According to CCSD(T)//ωB97X-D3(BJ), gaseous CoCp(NH3) (name: ammine(cyclopentadienyl)cobalt) (remark: not checked against measurements; a structure keeps a stray imaginary mode; the ion is at best metastable) has a VDE (fragmented anion, loosely held together) of 1.28 eV.
At the r2SCAN-D4//ωB97X-D3(BJ) level, gaseous Mo(PH3) (name: (phosphine)molybdenum) (remark: not checked against measurements) shows a VDE (fragmented anion, loosely held together) of 0.40 eV.